When wurtzite ZnO doped with 50% Mg on the cation sites ((0001)-oriented film at +2% biaxial strain, single Zn24Mg24O48 special quasirandom structure, monodomain) is calculated with DFT (LDA) (remark: the same calculation in r2SCAN+rVV10 missed its lab check), the substrate-clamped piezoelectric constant d33,f in the out-of-plane direction is 16.31 pm/V.
When Mn-doped polar orthorhombic HfO2 (Pca2₁) with Mn on 9.38% of cation sites and charge-compensating vacancies on 4.69% of O sites (no applied stress, random alloy modelled by one Hf29Mn3O61 SQS, single-domain, axis convention: 1 the longest axis, 3 parallel to P on the fluorite-referenced branch) is calculated with r2SCAN+rVV10 (remark: not checked against measurements; the polar phase is strongly distorted), the d33,f with in-plane substrate clamping, along c is 1.81 pm/V.
We ran DFT-r2SCAN on wurtzite AlN doped with 33.3% Y on the cation sites ((0001)-oriented film at -3% biaxial strain, single Al32Y16N48 special quasirandom structure, monodomain) (remark: the same calculation in r2SCAN+rVV10 missed its lab check) and found that its substrate-clamped piezoelectric constant d33,f in the out-of-plane direction is 4.59 pm/V.
When wurtzite Al0.75Sc0.25N doped with 16.7% Ga on the cation sites ((0001)-oriented film at -3% biaxial strain, single Al28Sc12Ga8N48 special quasirandom structure, monodomain) is calculated with DFT-PBEsol (remark: the same calculation in r2SCAN+rVV10 missed its lab check), the substrate-clamped piezoelectric constant d33,f in the out-of-plane direction is 3.84 pm/V.
We ran DFT-r2SCAN on wurtzite-structure AlN containing 8.33 at.% magnesium and 8.33 at.% zirconium relative to total cations ((0001)-oriented film at +1% biaxial strain, single Al40Mg4Zr4N48 special quasirandom structure, monodomain) (remark: the same calculation in r2SCAN+rVV10 missed its lab check) and found that its substrate-clamped piezoelectric constant d33,f in the out-of-plane direction is 7.58 pm/V.
When wurtzite ZnO with Ca on 41.7% of the cation sites (stress-free, one quasi-random Zn28Ca20O48 cell, single domain) is calculated with DFT (LDA) (remark: the same calculation in r2SCAN+rVV10 missed its lab check), the d33,f with in-plane substrate clamping, along c is 25.52 pm/V.
When Sr-doped polar orthorhombic HfO2 (Pca2₁) with Sr on 6.25% of cation sites and charge-compensating vacancies on 3.12% of O sites ((001)-oriented film, ε = +2% (biaxial), one Hf30Sr2O62 special quasirandom structure, monodomain, x1 along the long cell axis, x3 along P referenced to fluorite) is calculated with DFT-r2SCAN (remark: not checked against measurements), the substrate-clamped piezoelectric constant d33,f in the out-of-plane direction is -6.44 pm/V.
When polar orthorhombic (Pca21) ZrO2 with Ga on 6.25% of the cation sites, Sc on 6.25% of the cation sites and compensating vacancies on 3.12% of the O sites (stress-free, one quasi-random Zr28Ga2Sc2O62 cell, single domain, axis 1 the long one and 3 along the polarization as counted from fluorite) is calculated with DFT-HSE06 (remark: not checked against measurements; the polar phase is strongly distorted; functionals disagree widely), the d33,f with in-plane substrate clamping, along c is -2.05 pm/V.
When wurtzite-structure AlN containing 8.33 at.% calcium and 8.33 at.% titanium relative to total cations ((0001)-oriented film at -1% biaxial strain, single Al40Ca4Ti4N48 special quasirandom structure, monodomain) is calculated with r2SCAN+rVV10 (remark: this method missed its lab check), the substrate-clamped piezoelectric constant d33,f in the out-of-plane direction is 4.51 pm/V.
When polar orthorhombic (Pca21) HfO2 with Ce on 6.25% of the cation sites ((111)-oriented film, ε = -2% (biaxial), one Hf30Ce2O64 special quasirandom structure, monodomain, x1 along the long cell axis, x3 along P referenced to fluorite) is calculated with DFT-r2SCAN (remark: not checked against measurements), the substrate-clamped piezoelectric constant d33,f in the out-of-plane direction is -3.52 pm/V.
We ran DFT-r2SCAN on wurtzite GaN doped with 33.3% Sc on the cation sites ((0001)-oriented film at +3% biaxial strain, single Ga32Sc16N48 special quasirandom structure, monodomain) (remark: the same calculation in r2SCAN+rVV10 missed its lab check) and found that its substrate-clamped piezoelectric constant d33,f in the out-of-plane direction is 15.41 pm/V.
We ran DFT-HSE06 on wurtzite-structure Al0.67Sc0.33N containing 8.33 at.% zinc and 8.33 at.% hafnium relative to total cations (fully relaxed, single Al24Sc16Hf4Zn4N48 SQS, single domain) (remark: the same calculation in r2SCAN+rVV10 missed its lab check; functionals disagree widely) and found that its d33,f with in-plane substrate clamping, along c is 19.68 pm/V.
When polar orthorhombic (Pca21) ZrO2 with In on 6.25% of the cation sites and compensating vacancies on 1.56% of the O sites ((111) film at -2% biaxial strain, one quasi-random Zr30In2O63 cell, single domain, axis 1 the long one and 3 along the polarization as counted from fluorite) is calculated with r2SCAN+rVV10 (remark: not checked against measurements), the substrate-clamped piezoelectric constant d33,f in the out-of-plane direction is -3.72 pm/V.
We ran DFT-r2SCAN on wurtzite AlN doped with 16.7% In on the cation sites ((0001)-oriented film at 0% biaxial strain, single Al40In8N48 special quasirandom structure, monodomain) (remark: the same calculation in r2SCAN+rVV10 missed its lab check) and found that its substrate-clamped piezoelectric constant d33,f in the out-of-plane direction is 3.68 pm/V.
When AlN (wurtzite), O content 6.25% of anion sites, compensating cation vacancies 2.08% of cation sites ((0001) film at +2% biaxial strain, Al47N45O3 cell, single domain) is calculated with DFT (LDA) (remark: the same calculation in r2SCAN+rVV10 missed its lab check), the substrate-clamped piezoelectric constant d33,f in the out-of-plane direction is 7.10 pm/V.
When orthorhombic Pca2_1 HfO2 with Al and Ge on 12.5% and 6.25% of the cation sites and compensating V_O on 3.12% of the O sites (no applied stress, random alloy modelled by one Hf26Al4Ge2O62 SQS, single-domain, axis convention: 1 the longest axis, 3 parallel to P on the fluorite-referenced branch) is calculated with DFT-r2SCAN (remark: not checked against measurements; the polar phase is strongly distorted), the d33,f with in-plane substrate clamping, along c is -2.93 pm/V.